{"compound": "lanthanum disilicate (La2Si2O7)", "space_group": "C2/m, no. 12", "method": "CHGNet 0.3.0 (machine-learned potential)", "remark": "doubtful: the cell is unstable against strain in DFT", "G_VRH [GPa]": 32.70, "VRH Young's modulus [GPa]": 89.23, "ν (Hill average)": 0.364, "longitudinal wave velocity of the polycrystalline aggregate [km s⁻¹]": 5.845, "isotropic aggregate VS [km s⁻¹]": 2.700, "Debye temperature derived from elastic moduli [K]": 367.1}
{"compound": "lithium pertechnetate (LiTcO4)", "space_group": "Cmcm, no. 63", "method": "PET-OMat-S (machine-learned potential)", "G_VRH [GPa]": 14.79, "VRH Young's modulus [GPa]": 35.58, "ν (Hill average)": 0.203, "longitudinal wave velocity of the polycrystalline aggregate [km s⁻¹]": 3.455, "isotropic aggregate VS [km s⁻¹]": 2.109, "Debye temperature derived from elastic moduli [K]": 287.3}
{"compound": "Ga6NPAs4", "space_group": "Pm", "method": "MACE-MPA-0 (machine-learned potential)", "G_VRH [GPa]": 33.87, "VRH Young's modulus [GPa]": 87.51, "ν (Hill average)": 0.292, "HV (empirical estimate) [GPa]": 5.114, "longitudinal wave velocity of the polycrystalline aggregate [km s⁻¹]": 4.785, "isotropic aggregate VS [km s⁻¹]": 2.593}
{"compound": "In2SnO", "space_group": "P63/mmc, no. 194", "method": "MACE-MPA-0 (machine-learned potential)", "G_VRH [GPa]": 10.17, "VRH Young's modulus [GPa]": 28.61, "single-crystal elastic constant C11 [GPa]": 63.11, "single-crystal elastic constant C12 [GPa]": 46.64, "single-crystal elastic constant C13 [GPa]": 39.05, "single-crystal elastic constant C33 [GPa]": 87.55}
{"compound": "Sc3RhCo2Ge3", "space_group": "Amm2", "method": "SevenNet-l3i5 (machine-learned potential)", "G_VRH [GPa]": 42.05, "VRH Young's modulus [GPa]": 114.1, "ν (Hill average)": 0.357, "longitudinal wave velocity of the polycrystalline aggregate [km s⁻¹]": 5.317, "isotropic aggregate VS [km s⁻¹]": 2.507, "Debye temperature derived from elastic moduli [K]": 334.6}
{"compound": "AgAlSe2", "space_group": "P42/m", "method": "SevenNet-0 (machine-learned potential)", "G_VRH [GPa]": 3.74, "VRH Young's modulus [GPa]": 9.26, "single-crystal elastic constant C11 [GPa]": 13.27, "single-crystal elastic constant C12 [GPa]": -2.56, "single-crystal elastic constant C13 [GPa]": 1.22, "single-crystal elastic constant C33 [GPa]": 35.57}
{"compound": "Sr4Bi2O", "space_group": "I4mm, no. 107", "method": "MACE-MPA-0 (machine-learned potential)", "remark": "doubtful", "G_VRH [GPa]": 25.75, "VRH Young's modulus [GPa]": 63.66, "single-crystal elastic constant C11 [GPa]": 79.18, "single-crystal elastic constant C12 [GPa]": 20.74, "single-crystal elastic constant C13 [GPa]": 21.24, "single-crystal elastic constant C33 [GPa]": 76.67}
{"compound": "silver(II) sulfate (AgSO4)", "space_group": "I-4, no. 82", "method": "MACE-MPA-0 (machine-learned potential)", "remark": "doubtful: it relaxed to a cell whose proportions differ from the given one's by over 8%", "G_VRH [GPa]": 11.59, "VRH Young's modulus [GPa]": 28.02, "single-crystal elastic constant C11 [GPa]": 51.61, "single-crystal elastic constant C12 [GPa]": -4.40, "single-crystal elastic constant C13 [GPa]": 12.43, "single-crystal elastic constant C33 [GPa]": 14.94}
{"compound": "Co5AlCu", "space_group": "I4mm", "method": "EAM (force field)", "remark": "doubtful: it relaxed to a cell whose proportions differ from the given one's by over 8%", "G_VRH [GPa]": 47.79, "VRH Young's modulus [GPa]": 126.8, "single-crystal elastic constant C11 [GPa]": 201.6, "single-crystal elastic constant C12 [GPa]": 53.04, "single-crystal elastic constant C13 [GPa]": 108.6, "single-crystal elastic constant C33 [GPa]": 158.0}
{"compound": "Ni2AgSn6", "space_group": "C2/m, no. 12", "method": "SevenNet-l3i5 (machine-learned potential)", "G_VRH [GPa]": 11.26, "VRH Young's modulus [GPa]": 31.55, "ν (Hill average)": 0.401, "longitudinal wave velocity of the polycrystalline aggregate [km s⁻¹]": 2.946, "isotropic aggregate VS [km s⁻¹]": 1.200, "Debye temperature derived from elastic moduli [K]": 144.1}
{"compound": "Ba2Ca2AsBiS", "space_group": "I4mm, no. 107", "method": "MACE-MPA-0+D3(BJ) (machine-learned potential)", "G_VRH [GPa]": 17.80, "VRH Young's modulus [GPa]": 45.83, "single-crystal elastic constant C11 [GPa]": 87.19, "single-crystal elastic constant C12 [GPa]": 14.98, "single-crystal elastic constant C13 [GPa]": 10.20, "single-crystal elastic constant C33 [GPa]": 78.83}
{"compound": "Cd3Zn5S4Se4", "space_group": "P3m1, no. 156", "method": "Stillinger-Weber (force field)", "G_VRH [GPa]": 33.92, "VRH Young's modulus [GPa]": 87.76, "single-crystal elastic constant C11 [GPa]": 117.5, "single-crystal elastic constant C12 [GPa]": 48.88, "single-crystal elastic constant C13 [GPa]": 45.02, "single-crystal elastic constant C33 [GPa]": 125.1}